Simulation summary

We ran r2SCAN+rVV10//rev-vdW-DF2 on the reaction Mo(CH3C(O)CC(CH3)O)* → Mo* + CH3C(O)CC(CH3)O* on Mo(110) (remark: this method puts whole depositions too far uphill) and found that its reaction energy for separately adsorbed reactants and products is -0.32 eV.
We ran optB88-vdW//rev-vdW-DF2 on *C2H6 → *C2H5 + *H over Ru(10-11) (remark: not checked against measurements) and found that its reaction energy for separately adsorbed reactants and products is -0.31 eV.